Calculated properties

TASK run on a Si dangling bond (backed by three O) near the interface of SiO2 on Si(111), 4.8 Å into the amorphous SiO2 from interface 2 (remark: one site in one model; shallow levels aren't counted) finished: stable charge across the gap of Si = 0.00 e